DFT results

Compound; Space group; System; Method; Substitution energy [eV]
Y8CP3S4; No. 166; Lu_Y (next to 1 C, 2 P and 3 S), site fraction 1/16; HSE06; 0.24